a-Al0.9Zr0.1O0.94N0.4/4H-SiC interface by r2SCAN with hybrid band edges (remark: a learned potential made the glass; this method failed a lab check: barrier for electrons) → electron barrier from 4H-SiC into Al0.9Zr0.1O0.94N0.4 0.578 eV
α-CaF2 (110)/cubic CuBr (110) interface by r2SCAN+rVV10 → ideal work of separation (W_sep) 0.362 J/m2, minimum interfacial distance 2.08 Å, dipole potential step across the interface -1.75 eV
a-Hf0.8La0.2O1.38N0.35/GaN interface by r2SCAN (remark: a learned potential made the glass) → ρ (insulator) 8.51 g/cm3, ε_∞ of the gate dielectric 4.62
film of tetragonal CuGaS2 (110) on cubic ZnS (110) by r2SCAN+rVV10 with HSE06 band edges → hole barrier from CuGaS2 into ZnS 0.921 eV, electron barrier from ZnS into CuGaS2 -0.300 eV
Ta3Re2CoSi2B [P-62m] by r2SCAN → K_0 267 GPa
SrCuAlSi2S7(11-20) slab [P3_1] by r2SCAN (remark: perhaps lowered by a distortion) → surface formation energy 0.48 J/m2
hexagonal AlN (10-10) covered by NaCl-type InTe (100) by r2SCAN+rVV10 with HSE06 band edges (remark: this method failed a lab check: a barrier's change between two metals on one substrate) → Schottky barrier height for electrons 2.93 eV, Schottky barrier height for holes 2.71 eV
hexagonal GaN (11-20) covered by rhombohedral MoB2 (01-12) by r2SCAN+rVV10 with HSE06 band edges (remark: this method failed a lab check: a barrier's change between two metals on one substrate) → Schottky barrier height for electrons 0.622 eV, Schottky barrier height for holes 2.58 eV